Calculated properties

AgCuPt2Mn4 (C222); HSE06 (remark: not the ground state); DOS near E_F (about ±0.4 eV): 0.255 states/eV per atom; spin polarisation near the Fermi level: -8.95 %; VRH shear modulus G: 43.33 GPa; E_VRH: 115.9 GPa; maximum zone-centre phonon frequency ω_max of the modelled cell: 240.9 cm-1; largest atomic spin magnetic moment: 4.450 μB
Ir5La2B4 (Fmmm), neutral missing boron atom (v_B), calculated in a cell of 33 atoms; r²SCAN; DOS near E_F (about ±0.4 eV): 0.203 states/eV per atom
Al8Hf3Sc (P3m1); HSE06; DOS near E_F (about ±0.4 eV): 0.315 states/eV per atom
Au4SrSb (F-43m), neutral boron at an interstitial site (B_i), calculated in a cell of 24 atoms; LDA; DOS near E_F (about ±0.4 eV): 0.294 states/eV per atom